According to r²SCAN, the Hf-W compound Hf4W in I4/m, #87 (remark: without LO-TO splitting) has a highest optical phonon frequency at Γ of 160 cm^-1.

At the r²SCAN level, ordered Na0.5Li0.5ZnI3 in Cm, #8 (remark: without LO-TO splitting) shows a highest optical phonon frequency at Γ of 214 cm^-1.

According to DFT-LDA, Pb3ZnSe2Te2 in Amm2, #38 (remark: without LO-TO splitting) has a highest optical phonon frequency at Γ of 170 cm^-1.

At the PBEsol+SOC level, RbZn4P2As in P4/mmm, #123 (remark: without LO-TO splitting) shows a highest optical phonon frequency at Γ of 309 cm^-1.

At the GGA-PBEsol level, the Mg-Fe-Pt compound MgFePt2 in P4/mmm, #123 ((001) plane strained biaxially by +1%) (remark: without LO-TO splitting) shows a highest optical phonon frequency at Γ of 304 cm^-1.

At the PET-MAD-S 1.6 (machine-learned potential) level, the radium aluminum indium telluride RaAlInTe4 in I222, #23 (uniaxially strained by +2.4% along [100]) (remark: without LO-TO splitting) shows a highest optical phonon frequency at Γ of 300 cm^-1.

At the HISS level, the silver zinc aluminum telluride AgZn2AlTe4 in I-42m, #121 (remark: without LO-TO splitting) shows a highest optical phonon frequency at Γ of 324 cm^-1.

According to GGA-PBEsol, HgZn2S2Te in Imm2, #44 (remark: without LO-TO splitting) has a highest optical phonon frequency at Γ of 284 cm^-1.

At the GGA-PBEsol level, the Pd-In compound PdIn in P6_3/mmc, #194 (remark: without LO-TO splitting) shows a highest optical phonon frequency at Γ of 193 cm^-1.

According to HSE, the yttrium niobium germanide YNb2Ge2 in I4/mmm, #139 (fixed YV2Ge2 cell) (remark: without LO-TO splitting) has a highest optical phonon frequency at Γ of 359 cm^-1.

According to r²SCAN, PdNi2In in P4/mmm (remark: without LO-TO splitting) has a highest optical phonon frequency at Γ of 239 cm^-1.

At the r²SCAN level, ilmenite-type ZnGeO3 in R-3, #148 (remark: without LO-TO splitting) shows a highest optical phonon frequency at Γ of 708 cm^-1.

According to GGA-PBEsol, Sn4CdSeTe4 in R3m, #160 (remark: doubtful: differences from other cells or methods may come from unequal k-meshes, smearings or other settings; without LO-TO splitting) has a highest optical phonon frequency at Γ of 135 cm^-1.

At the GGA-PBEsol level, HfAl5 in Cmmm (+2% uniaxial strain along [001], other dimensions held) (remark: without LO-TO splitting) shows a highest optical phonon frequency at Γ of 308 cm^-1.

At the r²SCAN level, the La-Zn-In compound La3ZnIn2 in P4/mmm, #123 ((001) plane strained biaxially by +2.25%) (remark: without LO-TO splitting) shows a highest optical phonon frequency at Γ of 111 cm^-1.

According to r²SCAN, LaYSc2Au4Si4 in C2/m, #12 (remark: without LO-TO splitting) has a highest optical phonon frequency at Γ of 353 cm^-1.

At the GGA-PBEsol level, the osmium ruthenium antimonide OsRuSb4 in P2/m, #10 (remark: without LO-TO splitting) shows a highest optical phonon frequency at Γ of 240 cm^-1.

At the PET-MAD-S 1.6+D3(BJ) (machine-learned potential) level, AlAsO4 in Cmmm, #65 (remark: without LO-TO splitting) shows a highest optical phonon frequency at Γ of 858 cm^-1.

According to DFT-LDA, BTaO4 in F-43m, #216 (remark: without LO-TO splitting) has a highest optical phonon frequency at Γ of 1167 cm^-1.

At the r²SCAN level, ordered Mg0.2Cd0.4Zn0.4S in Imm2, #44 ((001) plane strained biaxially by -0.5%) (remark: without LO-TO splitting) shows a highest optical phonon frequency at Γ of 393 cm^-1.

According to HSE, SnSi3 in Cm (-1.5% biaxial strain in the (001) plane) (remark: without LO-TO splitting) has a highest optical phonon frequency at Γ of 513 cm^-1.

According to HSE, Sc2Ag3 in I4/mmm (at 7.5 GPa) (remark: without LO-TO splitting) has a highest optical phonon frequency at Γ of 260 cm^-1.

At the r²SCAN level, Al6PAs4Sb in P3m1, #156 (remark: without LO-TO splitting) shows a highest optical phonon frequency at Γ of 436 cm^-1.

At the vdW-DF-cx level, Al4N3P in P-43m, #215 (remark: without LO-TO splitting) shows a highest optical phonon frequency at Γ of 584 cm^-1.